Calculated properties

Q: What does rev-vdW-DF2 give for H₂ adsorbed on CO-precovered Rh(111) with 9.9 CO per nm² (supercell area of 1.01 nm²) (remark: this method missed its lab check on clean surfaces; it may split as it lands)?
A: The change in adsorption energy from the clean surface (positive if weaker) is 0.32 eV.

Task: estimate the rev-vdW-DF2 result for NH₂NH adsorbed on the Ru(0001) surface with 1.9 preadsorbed EtCp ligands per nm² (supercell area of 1.59 nm²) (remark: this method missed its lab check on clean surfaces; the clean surface's cell may differ in width).
Answer: change in adsorption energy from the clean surface (positive if weaker) 0.41 eV

Task: estimate the r2SCAN+rVV10//rev-vdW-DF2 result for MoOCl₄ on B-precovered Mo(110) (23.2 B/nm²) (supercell area of 1.12 nm²) (remark: the same calculation in rev-vdW-DF2 missed its lab check on clean surfaces; an adsorbed state may be short-lived; it may split as it lands; it binds differently on the clean surface).
Answer: change in adsorption energy from the clean surface (positive if weaker) 4.42 eV

Task: estimate the r2SCAN+rVV10//rev-vdW-DF2 result for Ir(MeCp) adsorbed on Ir(111) precovered with 5.0 O per nm² (1.61 nm² cell) (remark: the same calculation in rev-vdW-DF2 missed its lab check on clean surfaces; the clean surface's cell may differ in width).
Answer: change in adsorption energy from the clean surface (positive if weaker) 0.10 eV